DFT results

With r2SCAN meta-GGA, we obtain for a platinum monogermanide contact to beryllium telluride (001) an interfacial energy of 1.08 J/m^2.
Calculations on ErSi on InGaAs2(001) with r2SCAN meta-GGA yield an interfacial energy of -0.11 J/m^2.
With r²SCAN+rVV10, we obtain for indium(001) grown on cubic germanium telluride (100) a minimum atom–atom distance between film and substrate of 2.87 Å and an interface dipole of -0.19 eV.
With HSE06 with r²SCAN's spin-orbit shift, we obtain for the WSi<sub>2</sub>N<sub>4</sub>/antimonene vdW heterojunction a computed bandgap of the bottom layer of 1.466 eV and a computed bandgap of the top layer of 2.730 eV.
Calculations on Fm-3m TaC(100) on Pa-3 PdAs2(100) with r²SCAN+rVV10 yield a work of separation (WoS) of 1.73 J/m^2, a minimum atom–atom distance between film and substrate of 2.69 Å and a ΔΦ (film relative to the substrate) of -1.41 eV.
With r²SCAN+rVV10, we obtain for P6222 TaGe2(0001) on R-3c Ga2O3(0001) (remark: this method failed a lab check: work of separation) a work of separation (WoS) of 1.60 J/m^2.
With HSE06 with spin–orbit coupling, we obtain for InAs0.4375P0.5625/In0.875Ga0.125P on InP(110) a CBO (second layer relative to the first layer) of 0.119 eV, a VBO (first layer relative to the second layer) of 0.275 eV, a computed bandgap of the first layer of 0.919 eV and a computed bandgap of the second layer of 1.314 eV.
With r²SCAN+rVV10, we obtain for indium disilicate (110) grown on hexagonal boron nitride (0001) a work of separation (WoS) of 0.33 J/m^2, a minimum atom–atom distance between film and substrate of 2.95 Å and an interface dipole of 0.26 eV.
Calculations on the crystalline W<sub>3</sub>YN<sub>4</sub>/a-HfSiO<sub>4</sub> interface, with 2 interfacial O atoms per nm² with r2SCAN meta-GGA (remark: a learned potential made the glass) yield a work function of the separated electrode of 4.438 eV and an unrelaxed W<sub>ad</sub> of 1.497 J/m^2.
Calculations on zinc germanium arsenide (110) grown on AlInP<sub>2</sub>(100) [zincblende (110)] with r²SCAN+rVV10 with HSE06 band edges (remark: not checked against measurements) yield a VBO (film relative to the substrate) of 0.80 eV and a CBO (film relative to the substrate) of -0.37 eV.
Calculations on Co2Si on CdZnTe2(110) with r²SCAN with HSE06 band edges (remark: this method failed a lab check: a barrier's change between two contacts on one III–V crystal; this method failed a lab check: a barrier's change between two nitrides or other such compounds on Si or Ge) yield a Schottky barrier to the conduction band of 0.36 eV and a Schottky barrier to the valence band of 1.11 eV.
With r²SCAN with HSE06 band edges, we obtain for CaSi on Si(110), with segregated Li (remark: this method failed its lab check) a Schottky barrier to the conduction band of 0.76 eV and a Schottky barrier to the valence band of 0.36 eV.
With r²SCAN with HSE06 band edges, we obtain for a Gd<sub>3</sub>Si<sub>5</sub> contact to silicon(100) (remark: this method failed its lab check; 4f levels left out) a Schottky barrier to the conduction band of 0.29 eV and a Schottky barrier to the valence band of 0.83 eV.
Calculations on Si(001)/ScSi(010) heterointerface with Sn atoms occupying Si sites (1.69×10¹⁴/cm²) with r2SCAN meta-GGA (remark: an idealized interface; this method failed its lab check) yield an E(impurity at interface) − E(impurity in bulk Si) of -0.04 eV, an E<sub>seg</sub> (relative to bulk ScSi) of -0.18 eV and an energy to move the dopant from the silicon interior to the ScSi interior of 0.13 eV.
With r²SCAN+rVV10 with HSE06 band edges, we obtain for cubic zinc sulfide (100) grown on aluminum phosphide (100), lattice match 2 a VBO (film relative to the substrate) of -0.20 eV.
Calculations on a PdGa contact to zinc oxide (000-1) with r2SCAN meta-GGA yield an interfacial energy of 1.31 J/m^2.
With r²SCAN+rVV10 with HSE06 band edges, we obtain for a Nb<sub>4</sub>AlC<sub>3</sub>(0001) contact to barium zinc oxysulfide (010) (remark: this method failed a lab check: a barrier's change between two metals on one substrate) a Schottky barrier to the conduction band of 0.71 eV and a Schottky barrier to the valence band of 2.67 eV.
With r²SCAN+rVV10, we obtain for P-43n Ag3PO4(110) on P21/c As2S3(010) a work of separation (WoS) of 0.66 J/m^2, a minimum atom–atom distance between film and substrate of 2.48 Å and an interface dipole of 0.72 eV.
Calculations on Ibam SiSe2(110) on R-3m RbLuS2(0001) with r²SCAN+rVV10 yield a work of separation (WoS) of 0.25 J/m^2, a minimum atom–atom distance between film and substrate of 3.32 Å and an interface dipole of 2.16 eV.
Calculations on the crystalline Pd<sub>3</sub>Mo/a-Al<sub>2</sub>O<sub>3</sub> interface with r2SCAN meta-GGA (remark: a learned potential made the glass; this method failed its lab check) yield an effective work function of 4.897 eV.
Calculations on silica(101) (P4<sub>1</sub>2<sub>1</sub>2) grown on hexagonal boron nitride (0001) with r²SCAN+rVV10 yield a work of separation (WoS) of 0.93 J/m^2, a minimum atom–atom distance between film and substrate of 1.49 Å and an interface dipole of 2.39 eV.
With r²SCAN with HSE06 band edges, we obtain for a pentatungsten trisilicide contact to silicon(111) (remark: this method failed its lab check) a Schottky barrier to the conduction band of 0.45 eV and a Schottky barrier to the valence band of 0.67 eV.
Calculations on Co2Si on 4H-SiC(0001) with r2SCAN meta-GGA yield an interfacial energy of 2.14 J/m^2.
With r²SCAN with HSE06's opening, we obtain for amorphous SiO2/largely crystalline HfO2 with an oxide layer of 50% Lu and 50% V (remark: a learned potential made the glass) a computed band gap of the slab of 3.200 eV.
With r²SCAN+rVV10, we obtain for ThRh<sub>3</sub>(100) grown on tetragonal germanium dioxide (100) a minimum atom–atom distance between film and substrate of 2.11 Å and an interface dipole of -2.94 eV.
With r²SCAN+rVV10, we obtain for K<sub>3</sub>OI(110) grown on osmium diphosphide (010) a work of separation (WoS) of 0.57 J/m^2, a minimum atom–atom distance between film and substrate of 3.37 Å and an interface dipole of -3.36 eV.
Calculations on the crystalline Ta<sub>3</sub>MoN<sub>4</sub>/a-Al<sub>2</sub>O<sub>3</sub> interface, with 2 interfacial O atoms per nm² with r2SCAN meta-GGA (remark: a learned potential made the glass) yield a work function of the separated electrode of 5.911 eV and an unrelaxed W<sub>ad</sub> of 1.839 J/m^2.
With r²SCAN+rVV10 with HSE06 band edges, we obtain for a nickel disilicide (111) contact to KNdTe<sub>2</sub>(10-14) (remark: this method failed a lab check: a barrier's change between two metals on one substrate; 4f levels left out) a Schottky barrier to the conduction band of 0.88 eV and a Schottky barrier to the valence band of 0.71 eV.
With r²SCAN+rVV10, we obtain for Pm-3n W(111) on P4/ncc Sr3SiO5(101) (remark: this method failed a lab check: work of separation) a work of separation (WoS) of 2.32 J/m^2.
Calculations on lanthanum lutetium oxide (100) grown on BST50(100) [perovskite (110)] with r²SCAN+rVV10 with HSE06 band edges yield a VBO (film relative to the substrate) of -0.32 eV and a CBO (film relative to the substrate) of 2.93 eV.
With r²SCAN+rVV10 with HSE06 band edges, we obtain for the zinc fluoride (110)/titanium aluminide (101) interface a Schottky barrier to the conduction band of 1.30 eV.
With r²SCAN+rVV10, we obtain for P42/mnm Bi2MgO6(100) on R-3m MgCN2(01-12) a work of separation (WoS) of 1.53 J/m^2, a minimum atom–atom distance between film and substrate of 1.98 Å and an interface dipole of 1.81 eV.